First-principles data

monoclinic HfO2, space group P21/c, with Si substituted on 6.25% of the cation sublattice, clamped to the polar phase's (111) plane at -1% biaxial strain, in its own lowest orientation, one quasi-random Hf30Si2O64 cell by HSE06 on r²SCAN+rVV10 geometries (remark: not checked against measurements; the monoclinic phase is strongly distorted) => offset of the highest occupied level from that of the polar Pca2_1 film, aligned at the anions -0.10 eV, CBM position referenced to the CBM of the polar Pca21 film, using anion alignment 0.02 eV
Ca:ZrO2 in the antipolar Pbca phase, 3.12 cation% Ca, with compensating V_O on 1.56% of O sites, clamped to the polar phase's (111) plane at 0% biaxial strain, in its own lowest orientation, one quasi-random Zr31CaO63 cell by HSE06 on r²SCAN+rVV10 geometries (remark: not checked against measurements) => offset of the highest occupied level from that of the polar Pca2_1 film, aligned at the anions -0.10 eV, CBM position referenced to the CBM of the polar Pca21 film, using anion alignment 0.07 eV
Hf0.5Zr0.5O2, tetragonal, S.G. P42/nmc, 6.25% of cation sites occupied by Ge, clamped to the polar phase's (111) plane at -1% biaxial strain, in its own lowest orientation, one quasi-random Hf15Zr15Ge2O64 cell by HSE06 on r²SCAN+rVV10 geometries (remark: not checked against measurements; the tetragonal cell is distorted, and is tetragonal only on average) => offset of the highest occupied level from that of the polar Pca2_1 film, aligned at the anions -0.12 eV, CBM position referenced to the CBM of the polar Pca21 film, using anion alignment 0.24 eV
non-polar Pbcn phase of HfO2 with 6.25% of the cations replaced by Ti, clamped to the polar phase's (111) plane at +3% biaxial strain, in its own lowest orientation, one quasi-random Hf30Ti2O64 cell by HSE06 on r²SCAN+rVV10 geometries (remark: not checked against measurements) => offset of the highest occupied level from that of the polar Pca2_1 film, aligned at the anions -0.26 eV, CBM position referenced to the CBM of the polar Pca21 film, using anion alignment 0.24 eV